{"formula": "Zn-doped monoclinic ZrO₂ (P21/c) with Zn on 3.12% of cation sites and charge-compensating vacancies on 1.56% of O sites", "case": "no applied stress, one SQS realization with cell contents Zr₃₁ZnO₆₃", "xc": "HSE06", "remark": "not checked against measurements", "pseudocubic short-axis length [Å]": 5.153, "middle pseudocubic lattice parameter [Å]": 5.191, "longest edge of the pseudocubic cell [Å]": 5.322}
{"formula": "gaseous WClBr2⁺", "case": "triplet, cation of: dibromochlorotungsten", "xc": "B2GP-PLYP-D3(BJ)//ωB97X-D3(BJ)", "remark": "the singlet is spin-contaminated, so the true gap may differ much; a ground state's spin is unsure", "relative electronic energy of the singlet (triplet = 0) [eV]": 0.07}
{"formula": "amorphous In-Ga-O with In:Ga = 2:1", "case": "In atom (with a share of the trapped electrons; neighbours O at 2.09, 2.14, 2.17 and 2.37 Å; nearest metal Ga at 2.91 Å; 1.74 Å from the defect) at an O vacancy (charge 0; the missing O was bonded to 1 In and 2 Ga; nearest metals In at 1.7 Å, Ga at 1.8 Å, Ga at 2.5 Å, Ga at 3.3 Å and In at 3.4 Å)", "xc": "r2SCAN", "remark": "a learned potential made the glass; includes a lasting rearrangement of the glass", "defect-induced increase in the s-electron population of the atom's sphere": 0.10}
{"formula": "1T-HfS2", "sg": "P-3m1", "case": "interstitial Mo", "xc": "HSE06", "remark": "a lower state may be missing; a less sure level; less sure for a partly filled d or f shell; this method missed its lab check", "charge-state transition level (3+/2+) referenced to the VBM [eV]": 0.83, "charge-state transition level (3+/2+) under the CBM [eV]": 1.01}
{"formula": "gaseous Mo(O)MeCl", "case": "name: chloro(methyl)oxomolybdenum", "xc": "B2GP-PLYP-D3(BJ)//ωB97X-D3(BJ)", "remark": "not checked against measurements", "vertical ionization potential [eV]": 9.12, "IP_ad [eV]": 8.22, "vertical first electron affinity [eV]": 1.43, "EA (adiabatic) [eV]": 1.55, "vertical detachment energy of the anion [eV]": 1.57}
{"formula": "CH₃C* → CH₃* + C* on Si-terminated Mo₃Si(110)", "xc": "rev-vdW-DF2", "dTS(C–C) of the breaking bond [Å]": 2.10, "rigid-slab imaginary frequency at the first-order saddle point, given as a positive number [cm⁻¹]": 483, "Bader charge on the adsorbate in the transition state (net) [e]": -1.47, "zero-point energy correction to the forward activation energy [eV]": -0.07}
{"formula": "Σ21 (541)[-111] symmetric tilt grain boundary in bcc W", "xc": "PBEsol with spin–orbit coupling + Landauer transport", "remark": "the same calculation in r2SCAN missed its lab check", "specific resistance (resistance × area) [fΩ m²]": 1.38, "mean reflection coefficient for electrons [%]": 51.4, "Landauer–Büttiker conductance per unit area [×10¹⁵ S/m²]": 0.3715}
{"formula": "Ru (ruthenium)", "sg": "P6₃/mmc", "case": "Pt_Ru at the unstable stacking fault along the 1/3[11̄00] slip path on (0001)", "xc": "r2SCAN", "remark": "not checked against measurements; the reference site may not be converged", "E_seg at the site nearest the fault plane, negative for binding [eV]": -0.356, "Δγ per 1% of sites (dilute random solution estimate) [mJ/m²]": -14.5}